{"formula": "HfPt3B", "sg": "Pm-3m", "xc": "AM05", "lowest optical phonon frequency at Γ (imaginary shown as negative) [1/cm]": -112.5}
{"formula": "SrMgAl", "sg": "P4/nmm", "xc": "HSE06", "compression modulus [GPa]": 32}
{"formula": "GaNbO4", "sg": "C2/m", "case": "ε_biax = +1.5% in the (010) plane", "xc": "PBEsol", "energy relative to the unstrained structure [meV/atom]": 5.067, "mean in-plane normal stress in the tension-positive convention [GPa]": 4.210}
{"formula": "VZr2Se2S4", "sg": "C2/m", "xc": "rVV10", "net magnetization [Bohr magnetons per atom]": 0.11}